First-principles data

Q: What does MACE-MPA-0+D3(BJ) (machine-learned potential) give for Mg4SnSiO8 (F-43m)?
A: The lowest zone-centre optic mode frequency (negative when imaginary) is 167.2 cm^-1.

Task: estimate the GGA-PBEsol result for AgCuIn2 (Pmm2).
Answer: electronic DOS in a window of about ±0.2 eV centered on the Fermi energy 0.292 states/eV per atom and average Fermi velocity 9.401 10⁵ m/s